formula; symmetry; system; functional; result
BaCaMg; I4mm; +1% biaxial strain in the (110) plane; GGA-PBEsol; min. optical phonon freq. at Γ (imag. as negative) 87.71 cm^-1
intermetallic HfIrAuIn; F-43m; -; PET-OMAD-S (machine-learned potential); min. optical phonon freq. at Γ (imag. as negative) 60.89 cm^-1
intermetallic Ta5Mo; P-3m1; -; EAM (force field); min. optical phonon freq. at Γ (imag. as negative) 94.91 cm^-1
intermetallic Mo3Ir; Pm-3n; under 2.5 GPa; HSE; min. optical phonon freq. at Γ (imag. as negative) 81.08 cm^-1
Ta2NbMoC3; R3m; -; GGA-PBEsol; "min. optical phonon freq. at Γ (imag. as negative) 73.34 cm^-1; phonon-limited in-plane resistivity ρ_ab at 300 K 51.23 μΩ-cm; phonon-induced electrical resistivity in the c direction at 300 K 75.40 μΩ-cm; λ_ep 0.556; electron mean free path (EMFP) at 300 K 2.982 nm"
intermetallic LaAgMgAl4; P4/mmm; with the lattice vectors of LaAgMgIn4; SOGGA; min. optical phonon freq. at Γ (imag. as negative) 66.39 cm^-1
Heusler TaCo2Ga; -; (001) biaxial strain, ε_∥ = -3.6%, ε_⊥ = 0; GGA-PBEsol; min. optical phonon freq. at Γ (imag. as negative) 200.6 cm^-1
Ag2SnTeO6; R3; -; r²SCAN; min. optical phonon freq. at Γ (imag. as negative) 74.35 cm^-1